Computed values

[LAK on r²SCAN geometries] InGaZnO4:W (R3m, 25% substitution on the Ga site, [W] = 3.1×10²¹ cm⁻³), ordered uncharged dopants of point symmetry m, crystal with separate gallium and zinc layers, r2SCAN-optimized lattice of the undoped material, spin-orbit effects ignored (remark: not checked against measurements; another form is close in energy, and other methods may prefer it; its carriers are neither clearly free nor bound): mean energy of the third-lowest majority-spin W d level in the conduction band (above the valence band edge) = 3.94 eV, bottom of the third-lowest majority-spin W d level in the conduction band (above the valence band edge) = 3.26 eV, top of the third-lowest majority-spin W d level in the conduction band (above the valence band edge) = 4.30 eV, filling of the third-lowest majority-spin W d level in the conduction band = 0.0 %, share on W of the third-lowest majority-spin W d level in the conduction band = 61 %
[HSE06 on r²SCAN geometries] InGaZnO4:W (R3m, 25% substitution on the Zn site, [W] = 3.1×10²¹ cm⁻³), ordered uncharged dopants of point symmetry m, crystal with separate gallium and zinc layers, r2SCAN-optimized lattice of the undoped material, spin-orbit effects ignored (remark: not checked against measurements; another form is close in energy, and other methods may prefer it; the valence band edge is ill-defined): mean energy of the third-lowest majority-spin W d level in the conduction band (above the valence band edge) = 5.69 eV, bottom of the third-lowest majority-spin W d level in the conduction band (above the valence band edge) = 5.52 eV, top of the third-lowest majority-spin W d level in the conduction band (above the valence band edge) = 5.79 eV, filling of the third-lowest majority-spin W d level in the conduction band = 0.0 %, share on W of the third-lowest majority-spin W d level in the conduction band = 58 %